{"formula": "α-magnesium sulfate", "case": "ion: Mg, by: vacancy, directions: 3", "xc": "r²SCAN (on a learned potential's structures, which DFT didn't relax again where its forces were small, with any size correction from that potential's own relaxations)", "migration barrier E_m for 3D Mg diffusion by the vacancy mechanism [eV]": 2.39}